1. Si32P4O74 model of phosphosilicate glass with one phosphorus atom per eight silicon atoms, reaction P-O + NH3 → P-NH2 + H-O of one molecule with one P-O bond, at one 1.58 Å bond picked for a low transition state, with the attacked P bonded to 4 O, and the leaving O to 2 P at an angle of 132° to the bond, with the molecule beside it, before it reacts: r2SCAN+rVV10 (remark: the glass is a bond-switching model; other bonds change too) partial charge of the attacked phosphorus from Bader analysis 3.77 e, q_Bader(leaving O) -1.55 e, net Bader charge on the reacting molecule's N -1.43 e, net Bader charge on the transferring H 0.49 e
2. Si28B6P4O75 glass (a borophosphosilicate with Si, B and P in the atomic proportions 14:3:2), reaction P-O + NH3 → P-NH2 + H-O of one molecule with one P-O bond, at one 1.57 Å bond picked as typical, with the attacked P bonded to 4 O, and the leaving O to 1 P and 1 Si at an angle of 138° to the bond, at the transition state: r2SCAN+rVV10 (remark: the glass is a bond-switching model; the highest of 2 saddles; the H passes by way of another atom; a higher saddle may lie on the way) partial charge of the attacked phosphorus from Bader analysis 3.66 e, q_Bader(leaving O) -1.57 e, net Bader charge on the reacting molecule's N -1.43 e, net Bader charge on the transferring H 0.57 e